DFT results

At the r2SCAN ΔSCF on HSE06 geometries level, an O atom (bonded to 2 Si at 1.61 to 1.63 Å with an angle of 149°; 2.2 Å from the defect's centre; at the Si0.75Ge0.25/SiO2 interface at the channel's lower face) at a Si dangling bond (backed by two Ge and one O) with added Br (charge 0; 0.6 Å into the amorphous SiO2 from the Si0.75Ge0.25/SiO2 interface at the channel's lower face) in a stack of HfO₂/SiO₂/strained-Si₀.₇₅Ge₀.₂₅(001) stack (Si in-plane lattice parameter) (remark: atoms' shifts narrowly missed their lab check; one small model of the interface; the alloy is an ordered stand-in) shows an O 1s binding energy shift with respect to the same atom without the defect of 0.07 eV.